WC predicts that monoclinic RhIr₂Te₆ in C2/m, monoclinic has a calculated band gap of 0.00 eV.
PBEsol+D3(BJ) predicts that a 2D sheet of monoclinic BiSeI in P2₁/m, monoclinic (3L) has a calculated band gap of 1.28 eV. Experimentally, bulk BiSeI (Pnma) has an optical gap of 1.3 eV (light polarised E parallel to c).
PBEsol predicts that a (101) film of TaAu (about 12 Å thick ({111} on the underlying cubic axes), with Zr for the outermost Ta) has a calculated band gap of 0.00 eV.
HSE06 gives Ga2CrAlO6 in R3 a calculated band gap of 4.77 eV.